Task: estimate the HISS result for interstitial O near the interface of Al2O3 on cation-terminated In0.5Ga0.5As(001) (3.0 Å into the In0.5Ga0.5As from interface 2, the lower cation-terminated (001) face of In0.5Ga0.5As against Al2O3, bonded to 1 As + 1 Ga at charge 0, bonded to 2 Al + 1 Ga at charge -2, Fermi level at the VBM of In0.5Ga0.5As, against O2 molecules) (remark: one site in one model; not checked against measurements).
Answer: defect formation energy E_f for q = 0 -1.48 eV

Q: What does HSE06 on r2SCAN+rVV10 geometries give for the P21/c monoclinic phase of Hf₀.₅Zr₀.₅O₂ with Zn dopants at 3.12% of cation sites and charge-neutralizing O vacancies at 1.56% of sites (clamped to the polar phase's (111) plane at +2% biaxial strain, in its own lowest orientation, one quasi-random Zr16Hf15ZnO63 cell) (remark: not checked against measurements)?
A: The computed band gap Eg (counting any defect levels) is 5.13 eV.

Task: estimate the harmonic transition-state theory on optB88-vdW//rev-vdW-DF2 result for the reaction acac* + N2H4* → Hacac* + NH2NH* on Rh(100) (Hacac: acetylacetone (enol), acac: acetylacetonate) (remark: the same calculation in rev-vdW-DF2 missed its lab check on barriers; a lower minimum lies just before the saddle).
Answer: log10 of the forward reaction rate per site in s⁻¹ at unit coverages and 200 °C 8.9, log10 of the forward reaction rate per site in s⁻¹ at unit coverages and 300 °C 9.5 and log10 of the forward reaction rate per site in s⁻¹ at unit coverages and 400 °C 9.8

Q: What does r2SCAN-D4/SMD//B3LYP-D4 give for the formation of H₂O and Si(OH)₃(OSiH₂F) from H₂O₂ and Si(OH)₃(SiH₂F) in aqueous solution (undissociated molecules at 1 mol/L in pure water, no explicit solvent) (remark: checked against only a few measurements)?
A: The Gibbs free energy change for the reaction at 25 °C is -573.4 kJ/mol.

Q: What does r2SCAN+rVV10 with HSE06 band edges give for Ru in an interstitial position (Ruᵢ) in triclinic ordered GeSe₀.₇₅S₀.₂₅ [P-1] (an ordered alloy, in the growth that favours it most, with chemical potentials relative to the elements of -1.02 eV for Ru) (remark: a lower state may be missing; not checked against measurements)?
A: The formation energy in the +3 charge state with the Fermi level at the valence band maximum is 1.68 eV, the formation energy in the +2 charge state with the Fermi level at the valence band maximum is 1.15 eV, the formation energy in the +1 charge state with the Fermi level at the valence band maximum is 1.60 eV, the formation energy in the 0 charge state with the Fermi level at the valence band maximum is 2.15 eV, the formation energy in the -1 charge state with the Fermi level at the valence band maximum is 2.88 eV and the formation energy in the -2 charge state with the Fermi level at the valence band maximum is 3.71 eV.

Q: What does HSE06//r2SCAN+rVV10 give for the surface of amorphous InGaZnO₄, initially clean, with HF adsorbed at an areal density of 3.4 nm⁻² (1.16 nm² cell) (remark: a rebuilt layer, which a real surface needn't reach; one patch of a glass that a learned potential made)?
A: The HOMO level of the slab's upper half relative to vacuum is -8.37 eV and the vacuum-referenced CBM projected on the upper half of the slab is -4.87 eV.

Q: What does GGA-PBEsol give for the band of the N-H stretch of NH bonded to C and two Mo (one mode per cell) at the reacting site after the step aniline → NHPh* + H* (aniline dissociates at a bond to H) on uncovered (110) face of molybdenum (1.1 nm² cell) (remark: such values missed their lab check in r2SCAN+rVV10; the product may have lower forms)?
A: The band position (harmonic approximation) is 3306 cm⁻¹.

Q: What does r2SCAN + T-matrix and Boltzmann transport give for a Se-on-N substitution (SeN) in beta-silicon nitride [P6₃/m] (2c (on the threefold axis) N site, charge -1, no free-carrier scattering, 1e20 defects/cm³, averaged over directions) (remark: this method missed its lab check on dopants that give free carriers; the defect's scattering is probably a little low; may not be converged in the phonon mesh; this method makes the pure crystal's conductivity far too high)?
A: The κ_lat(200 K) is 104 W/(m K), the κ_lat(400 K) is 59.2 W/(m K) and the κ_lat(600 K) is 43.5 W/(m K).

Q: What does r²SCAN give for carbon trapped by the oxygen vacancy in tetragonal IrO₂ (iridium oxide) [P4₂/mnm] (remark: not checked against measurements)?
A: The log10 of the vacancy concentration per host atom required to trap 50% of the C at 100 °C is -61.9, the log10 of the vacancy concentration per host atom required to trap 50% of the C at 400 °C is -34.2 and the log10 of the vacancy concentration per host atom required to trap 50% of the C at 800 °C is -21.2.

Q: What does ωB97M-V//ωB97X-D3(BJ) give for the gas-phase proton-transfer reaction W(OH)₂Cl₃ + H₂O → W(OH)₃Cl₂ + HCl?
A: The Eckart tunneling correction factor for the highest transition state at 100 °C is 1.1, the Eckart tunneling correction factor for the highest transition state at 200 °C is 1.1, the Eckart tunneling correction factor for the highest transition state at 300 °C is 1.1 and the Eckart tunneling correction factor for the highest transition state at 400 °C is 1.

Task: estimate the optB88-vdW//rev-vdW-DF2 result for the loss of one O atom from adsorbed CO₂ to the Ir(211) surface, leaving CO* and O*, at an oxygen precoverage of 5.5 atoms per nm² (1.09 nm² cell) (remark: the same calculation in rev-vdW-DF2 missed its lab check on clean surfaces' barriers).
Answer: intrinsic activation energy of the surface step, from the adsorbed reactant 0.90 eV, reverse Ea relative to isolated adsorbed products 0.85 eV and apparent activation barrier, referenced to the gas-phase reactant 0.56 eV

Q: What does r2SCAN+rVV10 give for CH₄ on 1 ML H-capped 4H-SiC(000-1) (one H atop each top C) (coverage 1.02 per nm², intact)?
A: The E_def(surface) is 0.00 eV, the deformation energy of the adsorbate is 0.00 eV, the interaction energy (E_int) of the distorted fragments, adsorbate and surface is -0.11 eV, the Ec^nl contribution to E_ads is -0.09 eV, the change in vibrational zero-point energy (ZPE) due to adsorption is 0.02 eV and the highest harmonic vibrational frequency of the adsorbate is 3146 cm⁻¹.